Calculated properties

- bare silicon (001) surface with a 2×1 reconstruction, band of the Si-H stretch of SiH bonded to two Si and Sn (one mode per cell) at the reacting site after the step SiH4(g) → SiH3* + H* (at the two atoms of one dimer (bare Si and bare Sn)), 2.4 nm² supercell: r2SCAN+rVV10 (remark: the product may have lower forms) harmonic wavenumber 2161 cm-1, anharmonic wavenumber (Morse estimate) 2082 cm-1, harmonic wavenumber with D in place of H 1555 cm-1
- hydroxylated α-cristobalite SiO2(101) (single silanols, 4.9 OH/nm²), band of the Si-O stretch of O bonded to Hf and Si (mixed with the Hf-O stretch of O bonded to Hf and Si; one mode per cell) at the reacting site after the step O-H* + HfCl4 → O-HfCl3* + HCl, 1.6 nm² supercell: r2SCAN+rVV10 (remark: such values missed their lab check in r2SCAN+rVV10; the product may have lower forms) harmonic wavenumber 1030 cm-1, harmonic wavenumber with D in place of H 1032 cm-1
- (-111) facet of monoclinic HfO2 hydroxylated to 2.3 terminal and 2.3 bridging OH sites per nm², band of the O-H stretch of hydrogen-bonded OH bonded to two Hf (2 modes per cell) at the reacting site before the step O-H* + WF6 → O-WF5* + HF, 1.3 nm² supercell: r2SCAN+rVV10 (remark: such values missed their lab check in r2SCAN+rVV10) harmonic wavenumber (intensity-weighted mean) 3110 cm-1, harmonic wavenumber with D in place of H 2269 cm-1